Computed values

Crystal; Symmetry; System; Theory; Remark; Result
W; Im3̄m; substitutional Sb on the W site at the 1/2⟨111⟩ 71° mixed dislocation, Burgers vector 1/2⟨111⟩, line along ⟨111⟩, glide plane (110), one defect per 8.2 Å of line; DFT-PBEsol; -; "shortest interatomic distance to Sb in the bulk crystal 2.78 Å; q_Löwdin(Sb), bulk 0.13 e"
Ge; Fd3̄m; Sb_Ge at the perfect screw dislocation, Burgers vector 1/2⟨110⟩, line along ⟨110⟩, core structure: glide set, reconstructed with a double period, one defect per 16.1 Å of line; DFT-r2SCAN; -; "Sb nearest-neighbour distance at the dislocation core (q = +1) 2.61 Å; Löwdin Q(Sb), core site, charge state +1 0.32 e; distance of the lowest-energy site from the dislocation core centre, charge state +1 1.0 Å; percentage excess in Voronoi volume, in the pristine core, at its preferred site in charge state +1 5.5 %"
AlAs; F4̄3m; substitutional Sb on the Al sublattice at an anti-phase boundary on (110), after sliding sideways from the ideal structure, charge 0; DFT-r2SCAN; -; "nearest-neighbour distance of Sb at the site closest to the fault plane 2.638 Å; nearest-neighbor distance of Sb far from the fault 2.745 Å; defect relaxation volume away from the fault, in the bulk-like region 18.7 Å^3"
Sb interstitial in carbon-doped oxide (SiCOH) with CH3:Si = 2:3; -; charge +2, mean over cells' lowest sites; DFT-r2SCAN; "this method missed its lab check; the glass is a bond-switching model"; dNN of Sb 2.21 Å